Relaxed structures from a DFT study of interstitial O in a stack of amorphous Al2O3 between TiN(001) electrodes

They can include metastable forms and reference structures, such as a clean host or a free molecule. Learned potentials proposed many of the starting structures, and made any amorphous part.

A periodic cell (Al68N65O103Ti65), relaxed in r2SCAN:
301
Lattice="10.79 0 0 0 10.79 0 0.0712 -0.8978 25.9764" pbc="T T T"
N 6.683 0.225 0.026
Ti 8.706 0.621 0.049
N 8.304 2.716 0.004
Ti 10.281 3.105 0
Ti 1.217 5.699 0.022
Ti 5.512 6.496 0.046
Ti 9.505 7.321 0.035
N 0.847 7.706 0.001
N 9.131 9.345 0.018
Ti 2.072 1.438 0.066
N 7.486 6.908 0.056
Ti 2.908 8.161 0.077
Ti 7.124 8.98 0.108
Ti 0.362 9.699 0.099
Ti 4.641 10.632 0.074
Ti 4.165 1.909 2.036
Ti 1.677 3.548 2.031
N 3.754 3.977 2.025
N 1.262 5.63 2.022
Ti 3.357 6.047 1.988
Ti 6.662 0.246 2.126
N 8.735 0.649 2.126
Ti 0.013 1.082 2.082
N 2.091 1.482 2.08
N 6.241 2.313 2.058
Ti 8.315 2.718 2.111
N 10.387 3.139 2.063
Ti 5.828 4.388 2.078
N 7.894 4.796 2.082
Ti 9.957 5.191 2.079
N 5.419 6.465 2.09
Ti 7.481 6.875 2.134
N 9.558 7.284 2.104
Ti 0.852 7.706 2.123
N 2.923 8.122 2.096
Ti 5.003 8.548 2.071
N 7.073 8.958 2.113
N 0.433 9.781 2.124
Ti 2.513 10.196 2.063
N 4.587 10.621 2.093
Ti 9.141 9.364 2.152
Ti 1.28 5.625 4.045
N 6.665 0.244 4.221
Ti 8.743 0.661 4.23
N 0.019 1.073 4.199
Ti 2.096 1.495 4.156
N 4.173 1.907 4.174
Ti 6.245 2.313 4.201
N 8.324 2.729 4.201
Ti 10.401 3.153 4.184
N 1.676 3.572 4.184
Ti 3.741 3.988 4.172
N 5.828 4.39 4.178
Ti 7.912 4.795 4.202
N 9.991 5.217 4.187
N 3.328 6.045 4.192
Ti 5.398 6.464 4.176
N 7.491 6.876 4.231
Ti 9.567 7.28 4.207
N 0.848 7.691 4.233
Ti 2.93 8.104 4.181
N 4.999 8.539 4.177
Ti 7.079 8.961 4.239
Ti 0.434 9.786 4.203
N 2.51 10.199 4.178
Ti 4.579 10.617 4.18
N 9.149 9.367 4.255
N 4.592 -0.166 6.277
Ti 6.669 0.236 6.319
N 8.739 0.654 6.347
Ti 0.025 1.061 6.325
N 2.103 1.486 6.263
Ti 4.171 1.928 6.298
N 6.258 2.311 6.28
Ti 8.335 2.728 6.305
N 10.411 3.161 6.324
Ti 1.704 3.49 6.308
N 3.75 3.983 6.256
Ti 5.824 4.381 6.277
N 7.91 4.804 6.299
Ti 9.926 5.228 6.278
N 5.422 6.465 6.291
Ti 7.459 6.884 6.321
Ti 0.833 7.775 6.278
N 2.923 8.115 6.308
Ti 4.993 8.539 6.289
N 7.075 8.957 6.321
N 0.436 9.791 6.297
Ti 2.51 10.227 6.297
O 1.279 5.635 6.37
Ti 3.428 6.041 6.39
N 9.563 7.287 6.372
Ti 9.158 9.353 6.361
Ti 4.531 -0.222 8.303
Ti 2.052 1.445 8.316
Ti 6.317 2.367 8.302
Ti 3.828 3.945 8.286
Ti 7.914 4.748 8.332
Ti 6.981 8.952 8.345
Ti 0.477 9.888 8.313
Ti 8.816 0.73 8.396
Ti 10.341 3.177 8.411
N 5.849 4.376 8.404
N 9.963 5.201 8.351
Ti 5.415 6.468 8.352
Ti 9.583 7.199 8.449
N 0.927 7.804 8.366
Ti 3.05 8.21 8.36
N 5.024 8.543 8.425
N 2.507 10.223 8.426
N 6.668 0.249 8.504
N 0.025 1.098 8.51
N 4.184 1.891 8.467
N 8.33 2.735 8.472
N 1.69 3.596 8.498
Ti 1.228 5.662 8.539
N 3.376 6.033 8.617
N 7.5 6.877 8.598
N 9.176 9.341 8.6
N 0.476 7.195 9.555
Al 6.61 0.26 10.415
O 2.217 1.6 10.434
Al 4.199 1.913 10.424
O 3.697 3.764 10.432
O 4.683 -0.016 10.451
O 6.127 2.206 10.462
Al 1.666 3.526 10.466
O 10.611 3.568 10.519
Al 3.692 5.637 10.511
Al 7.343 6.778 10.525
O 2.875 8.279 10.531
O 7.078 9.067 10.515
O 8.546 0.369 10.589
O 7.873 4.951 10.618
O 5.475 6.375 10.614
Al 9.043 9.32 10.566
O 0.244 9.656 10.678
O 1.798 5.393 10.767
O 9.076 7.439 10.895
Al 1.174 8.143 10.973
Al 1.193 0.321 11.184
Al 6.833 3.614 11.317
Al 3.816 9.498 11.386
Al 9.366 4.323 11.463
O 8.347 2.886 11.979
O 10.695 1.143 12.077
Al 8.868 1.175 12.15
O 6.676 0.131 12.244
O 2.43 10.315 12.241
O 4.368 1.856 12.26
O 1.7 3.306 12.264
O 3.641 6.013 12.303
Al 6.812 9.068 12.34
O 7.125 7.146 12.435
Al 1.903 5.812 12.513
Al 5.378 6.454 12.538
O 5.025 8.719 12.462
O 5.979 4.569 12.58
O 1.066 7.483 12.648
O 8.675 9.187 12.584
O 9.697 5.48 12.845
Al 8.97 7.253 12.793
Al 3.108 2.672 13.049
Al 0.58 2.271 13.195
Al 5.55 0.965 13.274
O 8.878 0.647 13.887
O 2.019 1.567 13.934
O 1.462 5.006 13.984
Al 2.65 -0.185 14.144
O 6.396 2.172 14.141
Al 5.7 3.708 14.079
O 4.466 -0.059 14.164
O 10.103 2.976 14.188
O 3.902 3.632 14.278
O 5.166 7.02 14.299
Al 1.319 8.245 14.293
O 2.969 8.764 14.37
Al 4.772 8.836 14.399
Al 8.573 9.695 14.387
Al 10.573 4.712 14.458
O 6.745 9.443 14.541
O 9.224 7.949 14.601
O 0.767 9.928 14.694
Al 9.081 1.71 15.288
O 6.241 4.762 15.395
Al 2.62 4.066 15.471
O 0.829 7.109 15.526
O 9.379 5.444 15.55
Al 4.913 5.97 15.629
O 3.188 5.662 15.918
O 2.654 0.426 16.017
O 0.924 3.985 16.046
Al 9.907 7.119 16.129
O 8.373 -0.135 16.168
Al 0.932 0.068 16.17
Al 7.908 4.718 16.193
O 8.098 2.889 16.307
O 4.887 9.079 16.31
Al 6.421 10.085 16.275
O 10.563 1.435 16.361
O 5.791 1.008 16.653
Al 4.001 1.304 16.754
O 3.455 3.034 16.854
Al 1.792 6.221 16.925
O 5.141 6.535 17.249
O 9.85 8.59 17.242
Al 0.35 2.888 17.266
Al 6.799 2.253 17.434
Al 4.172 8.019 17.544
O 7.731 5.741 17.555
O 2.416 7.808 17.61
O 1.025 -0.605 17.821
O 0.167 6.53 17.758
Al 8.765 9.871 17.784
O 7.041 9.417 17.866
O 5.998 3.663 18.125
Al 0.717 8.383 18.114
Al 6.178 5.463 18.218
O 1.931 4.952 18.276
O 3.821 0.731 18.396
O 1.519 2.198 18.398
O 10.061 3.769 18.372
Al 2.845 3.475 18.584
Al 2.072 0.539 18.667
O 7.898 1.48 18.704
Al 0.21 5.268 19.087
O 4.738 8.098 19.21
Al 8.918 2.827 19.348
Al 6.29 8.88 19.378
O 9.267 9.945 19.522
O 5.463 5.508 19.826
O 0.467 8.307 19.873
O 9.633 6.163 20.023
O 5.725 1.904 20.057
O 3.738 3.317 20.093
Al 5.699 3.679 20.148
O 7.754 3.872 20.126
O 5.75 -0.481 20.189
Al 4.315 0.73 20.201
Al 6.981 0.778 20.199
O 7.533 7.978 20.183
Al 9.425 8.003 20.243
O 2.47 0.228 20.272
O 10.015 1.937 20.414
Al 4.494 6.835 20.524
O 0.911 4.465 20.596
O 2.767 6.72 20.681
Al 9.654 0.238 20.927
Al 8.648 5.105 21.043
Al 1.708 8.033 21.138
Al 0.202 3.05 21.484
O 7.983 0.362 21.571
Al 1.651 5.413 21.931
O 5.357 7.558 21.877
O 0.174 0.032 22.016
Al 2.023 0.374 21.966
O 3.991 1.105 21.971
O 1.735 2.315 22.032
Al 3.775 3.092 22.019
O 5.57 3.689 21.975
Al 7.273 7.677 21.976
O 9.16 8.188 22
O 9.664 4.085 22.057
O 7.486 5.899 22.059
O 2.383 9.314 22.084
O 0.82 6.941 22.224
O 3.232 4.83 22.434
Al 6.606 4.66 23.057
Al 10.348 7.666 23.22
Al 7.409 -0.211 23.275
O 6.84 8.816 23.337
O 0.96 4.412 23.55
Al 5.069 8.152 23.602
O 1.994 0.354 23.844
Al 4.428 0.881 23.771
O 6.216 0.969 23.81
O 3.57 2.646 23.831
Al 9.799 4.487 23.834
O 3.307 7.394 23.845
Al 10.733 0.128 23.871
O 10.687 2.02 23.91
Al 1.632 2.651 23.901
Al 3.733 5.629 23.906
O 5.486 5.702 23.927
Al 2.467 9.197 23.887
O 4.3 9.778 23.886
O 8.976 -0.229 24
O 7.98 4.038 23.972
O 9.66 6.285 23.998
O 0.515 8.98 23.987
N 3.39 5.167 25.697
N 4.242 0.976 25.813
N 1.738 2.653 25.843
N 10.026 4.294 25.817
N 5.141 7.711 25.783
N 0.077 0.144 25.911
Ti 6.384 1.411 25.936
Ti 3.91 3.055 25.935
N 5.896 3.489 25.905
Ti 7.898 3.872 25.945
N 2.547 9.276 25.878

A periodic cell (Al68N65O102Ti65), relaxed in r2SCAN:
300
Lattice="10.79 0 0 0 10.79 0 0.0712 -0.8978 25.9764" pbc="T T T"
N 6.683 0.225 0.028
Ti 8.707 0.62 0.049
N 8.304 2.716 0.004
Ti 10.28 3.105 -0.001
Ti 1.214 5.704 0.013
Ti 5.518 6.494 0.042
Ti 9.503 7.322 0.035
N 0.847 7.706 -0.001
N 9.131 9.347 0.019
Ti 2.073 1.433 0.065
N 7.485 6.908 0.053
Ti 2.91 8.166 0.076
Ti 7.124 8.981 0.105
Ti 0.36 9.701 0.097
Ti 4.642 10.635 0.073
Ti 4.164 1.909 2.037
Ti 1.677 3.55 2.035
N 3.752 3.976 2.023
N 1.258 5.631 2.011
Ti 3.358 6.05 2.004
Ti 6.663 0.248 2.127
N 8.734 0.649 2.127
Ti 0.01 1.085 2.084
N 2.087 1.484 2.079
N 6.24 2.313 2.058
Ti 8.316 2.718 2.111
N 10.387 3.14 2.062
Ti 5.827 4.387 2.074
N 7.894 4.797 2.082
Ti 9.951 5.188 2.082
N 5.419 6.465 2.087
Ti 7.484 6.877 2.135
N 9.559 7.284 2.104
Ti 0.85 7.707 2.121
N 2.923 8.123 2.095
Ti 5.002 8.55 2.066
N 7.072 8.959 2.112
N 0.434 9.78 2.124
Ti 2.514 10.194 2.063
N 4.587 10.622 2.093
Ti 9.141 9.363 2.153
Ti 1.282 5.628 4.048
N 6.663 0.242 4.222
Ti 8.738 0.658 4.234
N 0.019 1.071 4.198
Ti 2.098 1.503 4.159
N 4.169 1.909 4.174
Ti 6.239 2.309 4.204
N 8.324 2.728 4.2
Ti 10.402 3.156 4.183
N 1.677 3.571 4.177
Ti 3.741 3.982 4.171
N 5.828 4.391 4.176
Ti 7.909 4.794 4.198
N 9.986 5.217 4.183
N 3.331 6.046 4.183
Ti 5.39 6.464 4.175
N 7.488 6.875 4.23
Ti 9.569 7.282 4.203
N 0.849 7.692 4.228
Ti 2.928 8.109 4.177
N 4.998 8.538 4.177
Ti 7.077 8.963 4.243
Ti 0.436 9.775 4.21
N 2.509 10.203 4.179
Ti 4.581 10.62 4.184
N 9.151 9.363 4.257
N 4.59 -0.165 6.277
Ti 6.671 0.234 6.322
N 8.739 0.65 6.345
Ti 0.024 1.091 6.32
N 2.1 1.491 6.267
Ti 4.154 1.939 6.296
N 6.254 2.312 6.28
Ti 8.346 2.731 6.301
N 10.411 3.163 6.316
Ti 1.691 3.527 6.304
N 3.74 3.992 6.251
Ti 5.804 4.384 6.277
N 7.904 4.804 6.298
Ti 9.929 5.214 6.265
N 5.418 6.462 6.299
Ti 7.479 6.886 6.316
Ti 0.846 7.74 6.286
N 2.919 8.108 6.303
Ti 4.984 8.526 6.291
N 7.074 8.956 6.321
N 0.434 9.786 6.302
Ti 2.507 10.194 6.294
Ti 3.407 6.048 6.353
N 9.57 7.281 6.365
Ti 9.163 9.345 6.361
Ti 4.531 -0.225 8.302
Ti 2.048 1.454 8.316
Ti 6.314 2.367 8.3
Ti 3.815 3.946 8.28
Ti 7.915 4.746 8.328
N 9.972 5.201 8.348
Ti 6.978 8.95 8.344
Ti 0.478 9.886 8.309
Ti 8.814 0.737 8.395
Ti 10.341 3.182 8.412
N 5.843 4.376 8.398
Ti 5.414 6.469 8.354
Ti 9.59 7.187 8.444
N 0.925 7.8 8.364
Ti 3.051 8.206 8.366
N 5.021 8.541 8.429
N 2.505 10.225 8.42
N 6.668 0.249 8.502
N 0.026 1.095 8.507
N 4.179 1.894 8.466
N 8.328 2.738 8.471
N 1.686 3.589 8.51
Ti 1.229 5.65 8.574
N 3.38 6.033 8.617
N 7.503 6.873 8.594
N 9.18 9.335 8.596
N 0.468 7.204 9.56
O 4.684 -0.015 10.45
Al 6.612 0.26 10.414
O 2.219 1.595 10.436
Al 4.199 1.913 10.424
O 3.701 3.761 10.431
O 6.127 2.206 10.46
Al 1.666 3.52 10.474
O 10.61 3.569 10.522
Al 3.699 5.631 10.514
Al 7.347 6.772 10.525
O 2.873 8.284 10.53
O 7.079 9.07 10.512
O 8.546 0.369 10.586
O 7.873 4.948 10.619
O 5.48 6.373 10.613
Al 9.046 9.319 10.561
O 0.241 9.66 10.682
O 1.808 5.388 10.775
O 9.073 7.438 10.896
Al 1.172 8.149 10.974
Al 1.192 0.32 11.189
Al 6.833 3.612 11.319
Al 3.816 9.5 11.387
Al 9.365 4.321 11.467
O 8.347 2.883 11.98
O 10.694 1.143 12.079
O 6.678 0.133 12.243
Al 8.867 1.172 12.15
O 2.43 10.315 12.245
O 4.369 1.854 12.26
O 1.7 3.297 12.268
O 3.647 6.017 12.305
Al 6.813 9.068 12.336
O 7.125 7.147 12.435
Al 1.91 5.819 12.517
Al 5.383 6.455 12.541
O 5.027 8.72 12.462
O 5.98 4.569 12.582
O 1.069 7.486 12.648
O 8.674 9.188 12.584
O 9.695 5.481 12.847
Al 8.969 7.254 12.795
Al 3.109 2.666 13.054
Al 0.58 2.268 13.201
Al 5.552 0.964 13.275
O 8.878 0.647 13.889
O 2.018 1.563 13.941
O 1.463 5.006 13.981
Al 2.651 -0.188 14.148
O 6.398 2.172 14.141
Al 5.7 3.708 14.081
O 4.467 -0.059 14.165
O 10.103 2.978 14.19
O 3.902 3.63 14.279
O 5.17 7.022 14.302
Al 1.32 8.246 14.295
O 2.972 8.763 14.372
Al 4.775 8.838 14.401
Al 8.572 9.696 14.388
Al 10.574 4.713 14.458
O 6.744 9.446 14.543
O 9.224 7.95 14.601
O 0.769 9.928 14.696
Al 9.08 1.709 15.291
O 6.241 4.762 15.397
Al 2.622 4.067 15.472
O 0.829 7.108 15.525
O 9.38 5.445 15.551
Al 4.915 5.971 15.631
O 3.189 5.663 15.916
O 2.656 0.424 16.021
O 0.926 3.988 16.046
Al 9.908 7.119 16.129
O 8.374 -0.132 16.17
Al 0.933 0.069 16.172
Al 7.909 4.719 16.194
O 8.098 2.89 16.309
O 4.888 9.08 16.312
Al 6.421 10.087 16.277
O 10.564 1.437 16.361
O 5.792 1.009 16.654
Al 4.002 1.305 16.755
O 3.456 3.034 16.855
Al 1.792 6.221 16.925
O 9.851 8.591 17.241
Al 0.352 2.89 17.265
O 5.14 6.535 17.252
Al 6.799 2.253 17.436
Al 4.172 8.019 17.546
O 7.731 5.741 17.556
O 2.416 7.808 17.61
O 1.025 -0.604 17.822
O 0.168 6.531 17.757
Al 8.766 9.871 17.784
O 7.042 9.418 17.867
O 5.998 3.664 18.128
Al 0.717 8.383 18.114
Al 6.178 5.464 18.22
O 1.932 4.953 18.276
O 3.822 0.733 18.397
O 1.52 2.199 18.398
O 10.062 3.771 18.372
Al 2.845 3.476 18.584
Al 2.073 0.541 18.666
O 7.898 1.48 18.704
Al 0.21 5.269 19.086
O 4.737 8.098 19.213
Al 8.918 2.828 19.346
Al 6.29 8.881 19.379
O 9.267 9.944 19.522
O 5.464 5.509 19.828
O 0.467 8.306 19.873
O 9.634 6.163 20.023
O 5.725 1.904 20.058
O 3.739 3.318 20.093
Al 5.699 3.679 20.147
O 7.755 3.872 20.127
O 5.751 -0.48 20.189
Al 4.315 0.73 20.201
Al 6.981 0.778 20.199
O 7.532 7.977 20.183
Al 9.424 8.003 20.243
O 2.47 0.229 20.271
O 10.016 1.937 20.413
Al 4.496 6.835 20.527
O 0.913 4.466 20.594
O 2.768 6.719 20.683
Al 9.655 0.238 20.926
Al 8.649 5.105 21.044
Al 1.709 8.034 21.136
Al 0.204 3.051 21.48
O 7.984 0.363 21.571
Al 1.655 5.416 21.926
O 5.357 7.557 21.882
O 0.174 0.033 22.015
Al 2.023 0.375 21.965
O 3.991 1.105 21.971
O 1.735 2.316 22.032
Al 3.775 3.092 22.018
O 5.57 3.688 21.975
Al 7.272 7.677 21.977
O 9.16 8.189 22
O 9.668 4.086 22.057
O 7.487 5.899 22.059
O 2.383 9.314 22.083
O 0.821 6.941 22.223
O 3.232 4.83 22.433
Al 6.607 4.66 23.055
Al 10.349 7.666 23.218
Al 7.41 -0.211 23.274
O 6.843 8.815 23.34
O 0.964 4.415 23.557
Al 5.071 8.149 23.611
O 1.994 0.354 23.844
Al 4.428 0.88 23.77
O 6.216 0.967 23.811
O 3.57 2.646 23.83
Al 9.8 4.488 23.834
O 3.305 7.393 23.844
Al 10.733 0.128 23.869
O 10.688 2.019 23.911
Al 1.632 2.651 23.901
Al 3.732 5.629 23.905
O 5.485 5.699 23.927
Al 2.467 9.195 23.884
O 4.3 9.777 23.887
O 8.977 -0.228 24
O 7.981 4.039 23.97
O 9.66 6.287 23.998
O 0.515 8.979 23.986
N 3.388 5.169 25.697
N 4.242 0.976 25.814
N 1.738 2.652 25.843
N 10.028 4.294 25.814
N 5.142 7.713 25.775
N 0.077 0.144 25.911
Ti 6.383 1.413 25.935
Ti 3.911 3.053 25.934
N 5.895 3.49 25.9
Ti 7.895 3.871 25.943
N 2.547 9.277 25.877
